First-principles data

- monoclinic Pt3Si, -2% (100) biaxial strain: HSE06 mean density of states in a window of roughly ±0.2 eV centred on EF 0.134 states/eV per atom, total energy per atom referenced to zero strain 12.90 meV per atom, average in-plane stress (σxx + σyy)/2 (tensile > 0) -6.968 GPa
- trigonal Co3AuAl4 in P3m1, no. 156: rVV10 mean density of states in a window of roughly ±0.2 eV centred on EF 0.822 states/eV per atom, near-EF spin polarization -36.28 %, Voigt–Reuss–Hill shear modulus 36.68 GPa, VRH Young's modulus 99.92 GPa, single-crystal elastic constant C11 170.8 GPa, single-crystal elastic constant C12 112.7 GPa
- orthorhombic BaLa2Hg4 in Immm, no. 71, in the unit cell of BaSr2Hg4: MGGAC mean density of states in a window of roughly ±0.2 eV centred on EF 1.192 states/eV per atom
- orthorhombic Sc2SbTe in Pmmn, no. 59, in the unit cell of Sc2SbSe: optB88-vdW mean density of states in a window of roughly ±0.2 eV centred on EF 0.470 states/eV per atom
- tetragonal AgCuBi in I4/mmm, no. 139, +2.4% [100] uniaxial strain: TPSS mean density of states in a window of roughly ±0.2 eV centred on EF 0.455 states/eV per atom
- monoclinic GeSbTe3 in P2_1/m, no. 11, shear strain of +2.25% between the [010] and [100] directions: LDA (remark: doubtful) mean density of states in a window of roughly ±0.2 eV centred on EF 0.572 states/eV per atom
- orthorhombic Ni3O4 in Cmmm, no. 65, -1.5% (001) biaxial strain: r2SCAN mean density of states in a window of roughly ±0.2 eV centred on EF 0.813 states/eV per atom, total energy per atom referenced to zero strain 3.718 meV per atom, average in-plane stress (σxx + σyy)/2 (tensile > 0) -3.872 GPa
- orthorhombic CeRu2CP in Cmcm, no. 63, +0.75% (001) biaxial strain: PBEsol (remark: doubtful: the average over energy may be far from the value at the Fermi level itself, and can even change the other way) mean density of states in a window of roughly ±0.2 eV centred on EF 1.228 states/eV per atom
- hexagonal W3Co2Al3 in P-62m, no. 189, in the unit cell of Ti3Co2Al3: optB88-vdW mean density of states in a window of roughly ±0.2 eV centred on EF 0.830 states/eV per atom
- hexagonal PdPtNi6 in P-6m2, no. 187, NM calculation: LDA mean density of states in a window of roughly ±0.2 eV centred on EF 3.010 states/eV per atom
- monoclinic RuMo3 in P2_1/m, no. 11, pressure: 6 GPa: PBEsol mean density of states in a window of roughly ±0.2 eV centred on EF 0.919 states/eV per atom
- monoclinic Ta2PdS6 in C2/m, no. 12, +3% (100) biaxial strain, out-of-plane dimension fixed: vdW-DF-C09 mean density of states in a window of roughly ±0.2 eV centred on EF 0.088 states/eV per atom
- orthorhombic Sr4AuAg3 in Pmm2, no. 25: HSE12 mean density of states in a window of roughly ±0.2 eV centred on EF 0.420 states/eV per atom
- orthorhombic SrMg2Zn6 in Immm, no. 71: PBEsol mean density of states in a window of roughly ±0.2 eV centred on EF 0.391 states/eV per atom
- orthorhombic W2Ru5Cu in Amm2, no. 38: r2SCAN mean density of states in a window of roughly ±0.2 eV centred on EF 0.754 states/eV per atom, Voigt–Reuss–Hill shear modulus 148.8 GPa, VRH Young's modulus 385.6 GPa, isotropic Poisson ratio (VRH) 0.295, polycrystalline longitudinal elastic wave velocity vl 6.036 km s⁻¹, S-wave velocity of the polycrystalline material 3.252 km s⁻¹
- rhombohedral Sc4Ag2ZnAl in R-3m, no. 166: MS-PBEl mean density of states in a window of roughly ±0.2 eV centred on EF 0.722 states/eV per atom
- cubic WSi in P2_13, no. 198: HSE06 mean density of states in a window of roughly ±0.2 eV centred on EF 0.386 states/eV per atom
- Hf2ZnC in P63/mmc: SCAN mean density of states in a window of roughly ±0.2 eV centred on EF 0.545 states/eV per atom
- cubic NpAl3 in Pm-3m, no. 221, ε = +4.5% along [110], all other strain components zero: SCAN+rVV10 (remark: not the ground state) mean density of states in a window of roughly ±0.2 eV centred on EF 2.195 states/eV per atom, avg. Fermi velocity vF 1.212 10⁵ m/s, near-EF spin polarization 77.47 %, max. atomic spin moment ms 3.860 μB, total energy per atom referenced to zero strain 19.51 meV per atom, uniaxial stress σ (positive in tension) 6.933 GPa [observed: unstrained NpAl3 (AuCu3 type, Pm-3m): ordered moment 1.2 μB (for Np, neutron diffraction or Mössbauer)]
- TiCrAs2 in Pmc21, on the lattice of TiMoAs2: PBEsol mean density of states in a window of roughly ±0.2 eV centred on EF 0.663 states/eV per atom
- Nb2Se in P4/nmm, +1% biaxial strain in the (001) plane: r2SCAN+rVV10 mean density of states in a window of roughly ±0.2 eV centred on EF 0.573 states/eV per atom
- BePb3Te3S in R3m, on the lattice of BeHg3Te3S: HSE06 mean density of states in a window of roughly ±0.2 eV centred on EF 0.198 states/eV per atom
- A15 Ta3Au, +1.2% [110] uniaxial strain: TASK mean density of states in a window of roughly ±0.2 eV centred on EF 1.200 states/eV per atom
- rhombohedral CaYSe2 in R-3m, no. 166, +4.5% (0001) biaxial strain, out-of-plane dimension fixed: PBEsol mean density of states in a window of roughly ±0.2 eV centred on EF 0.427 states/eV per atom, avg. Fermi velocity vF 5.601 10⁵ m/s, total energy per atom referenced to zero strain 40.72 meV per atom, average in-plane stress (σxx + σyy)/2 (tensile > 0) 5.714 GPa
- tetragonal La5RuSe4 in I4/m, no. 87: rev-vdW-DF2 mean density of states in a window of roughly ±0.2 eV centred on EF 0.849 states/eV per atom
- tetragonal PtPd2Tl in P4/mmm, no. 123, -0.8% (001) biaxial strain: MS-B86bl mean density of states in a window of roughly ±0.2 eV centred on EF 0.915 states/eV per atom, avg. Fermi velocity vF 3.224 10⁵ m/s
- tetragonal Sc3Pd2Ag in P4/mmm, no. 123: r2SCAN+rVV10 mean density of states in a window of roughly ±0.2 eV centred on EF 0.653 states/eV per atom
- tetragonal RhCo3Al4 in P4/mmm, no. 123, +2.25% [001] uniaxial strain: SOGGA (remark: doubtful: the k-mesh, or the interpolation on it, may be too coarse) mean density of states in a window of roughly ±0.2 eV centred on EF 0.518 states/eV per atom
- orthorhombic La2Rh2PdSn3 in Amm2, no. 38, +2% (001) biaxial strain, out-of-plane dimension fixed: r2SCAN mean density of states in a window of roughly ±0.2 eV centred on EF 0.665 states/eV per atom, total energy per atom referenced to zero strain 11.37 meV per atom, average in-plane stress (σxx + σyy)/2 (tensile > 0) 3.670 GPa
- orthorhombic HfRu4Ge3 in Pmmm, no. 47: r2SCAN mean density of states in a window of roughly ±0.2 eV centred on EF 0.188 states/eV per atom
- Co5Al4 in I4/mmm, -4.5% biaxial strain in the (001) plane, other dimensions held: PBEsol mean density of states in a window of roughly ±0.2 eV centred on EF 1.104 states/eV per atom, near-EF spin polarization -32.28 %, max. atomic spin moment ms 0.386 μB, MAE (positive for easy axis) -0.018 meV per atom, uniaxial magnetocrystalline anisotropy constant Ku (positive for easy axis) -0.270 MJ/m³, orbital magnetic moment of the most magnetic element 0.020 μB
- monoclinic ordered Sb2S0.5Se2.5 in C2/m, no. 12: LDA mean density of states in a window of roughly ±0.2 eV centred on EF 0.120 states/eV per atom